[DFT-r2SCAN] Ba3RuN3 in P63/m, hexagonal: largest on-site spin moment (sphere-integrated) = 0.65 Bohr magnetons
[DFT-r2SCAN] Mn4CoGaN2 in P-6m2: largest on-site spin moment (sphere-integrated) = 3.02 Bohr magnetons
[DFT-r2SCAN] Cu2FeSnS4 in P-42m, tetragonal: largest on-site spin moment (sphere-integrated) = 3.21 Bohr magnetons
[r²SCAN+U] Ba2FeO3F in P4/nmm, tetragonal: largest on-site spin moment (sphere-integrated) = 3.78 Bohr magnetons
[r²SCAN+U] Bi2CoTiO6 in P21/c, monoclinic: largest on-site spin moment (sphere-integrated) = 2.62 Bohr magnetons, energy of the lowest competing magnetic order relative to the lowest altermagnetic order = -2.9 meV per magnetic atom
[DFT-r2SCAN] LiBa3Ru2O9 in Cmcm, orthorhombic: largest on-site spin moment (sphere-integrated) = 1.13 Bohr magnetons, energy of the lowest competing magnetic order relative to the lowest altermagnetic order = -46 meV per magnetic atom
[DFT-r2SCAN] CrRu3P2 in Pmc21, orthorhombic: largest on-site spin moment (sphere-integrated) = 2.93 Bohr magnetons, avg. spin splitting (VBM − 1 eV to VBM) = 0.037 eV, average spin splitting in the lowest 1 eV of unoccupied states = 0.048 eV, max. current spin polarization P_max = 12 %, energy of the lowest competing magnetic order relative to the lowest altermagnetic order = 34 meV per magnetic atom
[DFT-r2SCAN] MnAu4Sn in P4/mmm: largest on-site spin moment (sphere-integrated) = 4.27 Bohr magnetons
[r²SCAN+U] LiCaNiF6 in P-31c: largest on-site spin moment (sphere-integrated) = 2.24 Bohr magnetons
[DFT-r2SCAN] RaPtCm2O5 in P4/mbm, tetragonal: largest on-site spin moment (sphere-integrated) = 6.34 Bohr magnetons, energy of the lowest competing magnetic order relative to the lowest altermagnetic order = -0.4 meV per magnetic atom
[r²SCAN+U] KCuPO4·H2O in P21/c: largest on-site spin moment (sphere-integrated) = 0.70 Bohr magnetons, energy of the lowest competing magnetic order relative to the lowest altermagnetic order = -1.2 meV per magnetic atom
[r²SCAN+U] TlSr2FeO5 in Cmc21, orthorhombic: largest on-site spin moment (sphere-integrated) = 3.70 Bohr magnetons, energy of the lowest competing magnetic order relative to the lowest altermagnetic order = -83 meV per magnetic atom
[DFT-r2SCAN] Hf5FeRh4 in P4/mmm: largest on-site spin moment (sphere-integrated) = 1.76 Bohr magnetons
[DFT-r2SCAN] BaRh2SnSb in P4/nmm, tetragonal: largest on-site spin moment (sphere-integrated) = 0.35 Bohr magnetons
[DFT-r2SCAN] Nb2Mn3Sn in P63/mmc, hexagonal: largest on-site spin moment (sphere-integrated) = 3.21 Bohr magnetons
[r²SCAN+rVV10] ScUSe4 in P2/m, monoclinic: largest on-site spin moment (sphere-integrated) = 1.37 Bohr magnetons